Simulation summary

Task: estimate the PBEsol ΔSCF on r²SCAN+rVV10 geometries result for a surface Cu atom (bonded to 9 Cu, and to N of the adsorbate; 0.2 Å above the adsorbate-free surface's top heavy atom; one of 2 alike) beside the adsorbed product of the step aniline → NHPh* + H* (aniline dissociates at a bond to H) on adsorbate-free Cu (111) facet (1.14 nm⁻² coverage) (remark: its lab check passed, but had no case like this; the product may have lower forms).
Answer: E<sub>B</sub>(Cu 2p3/2) (E<sub>F</sub> = 0, calibrated to one experimental line) 932.47 eV and binding energy offset of the copper 2p3/2 photoemission peak from the substrate's own peak -0.34 eV